compound & system & theory & force pulling the fragment of 1 Al and 1 Cl back (at 16.35 fs) [eV/Å] & force pulling the fragment of 1 Al and 1 Cl back (at 33.79 fs) [eV/Å] & force pulling the fragment of 1 Al and 1 Cl back (at 52.54 fs) [eV/Å] & force pulling the fragment of 1 Al and 1 Cl back (at 76.33 fs) [eV/Å] & force pulling the fragment of 1 Al and 1 Cl back (at 100.95 fs) [eV/Å] & force pulling the fragment of 1 Al and 1 Cl back (at 132.11 fs) [eV/Å] \\
\hline
initially clean Al(111) with 7.3 Cl atoms added per nm² & recoil ejection of AlCl from the surface, kick along the outward normal to the group fragment of 1 Al and 1 Cl as a whole with ligands that it shared with its neighbours, which has 8 Al-Al and 1 Cl-Al bonds to the surface and whose Al lies 5.72 Å below the highest atom, 0.83 nm² cell at 0 K, one trajectory after a recoil of 3.503 eV & r²SCAN molecular dynamics & 1.27 & 1.05 & 0.96 & 0.97 & 0.86 & 0.59 \\